| Compound | Symmetry | System | Theory | Result |
|---|---|---|---|---|
| Zn3Al2Ge3As8 | I-43m | - | HSE06 with spin-orbit coupling | computed bandgap energy 0.82 eV |
| K$_{2}$PdSe$_{2}$ | Immm | start: HSE06 | G0W0 from HSE06 | lowest direct QP gap from one-shot GW starting from HSE06 2.95 eV; minimum direct gap minus fundamental gap (G0W0 on HSE06) 0.55 eV |
| Pd$_{6}$In$_{2}$B | Fm$\bar{3}$m | (1 1 0) surface plane | r2SCAN | electron work function 4.38 eV |
| Na2MgSnSi4O12 | C2 | (100) surface | r2SCAN | E$_{surf}$ 1.40 J m⁻² |